{"formula": "FeN", "sg": "F-43m", "xc": "the relaxation of a second structure type (r²SCAN)", "ΔEg (DFT, original phase → rock salt) [eV]": -0.13, "change in volume ΔV/V0 upon conversion to the B1 (rock salt) phase [%]": -14.0}
{"formula": "LiBr", "sg": "P63/mmc", "xc": "the relaxation of a second structure type (r²SCAN+rVV10)", "ΔEg (DFT, original phase → rock salt) [eV]": 0.03, "change in volume ΔV/V0 upon conversion to the B1 (rock salt) phase [%]": 0.30}